Computed values

crystal	symmetry	theory	G [GPa]	modulus of elasticity [GPa]
MgGe3Se4	R3m	r²SCAN+rVV10	33	80
BaCa6Mg3Sn2Si6O24	P-3	r²SCAN+rVV10	58	148
Nb2V4O9	#165	r²SCAN+U	85	221
Y3InN2	#194	r2SCAN	70	173
PaRu3C	Pm-3m	r²SCAN+rVV10	85	231
ScHfIrPtSb2	#160	r2SCAN	69	178
Mn5Fe2H13	#2	r2SCAN	42	106
NiS2O6F2	#147	r²SCAN+U+rVV10	22	51
Cu2SeS	P-4m2	r²SCAN+rVV10	14	39
ScCu2Si2	#139	r2SCAN	75	189
W4Mo3Te6S8	#146	r²SCAN+rVV10	29	71
LiPdH2	P4/mmm	r2SCAN	41	105
Pb2MnO4	#135	r2SCAN	18	49
Cs2ICl5	#11	r2SCAN	4	10
Ba3CaCe4P8	#166	r2SCAN	36	90
BiCuSe2	Fd-3m	r²SCAN+rVV10	19	52.4